First-principles data

ScHf2Al3 (space group Imma)
functional: OFR2
theoretical band gap E_g: 0.0 eV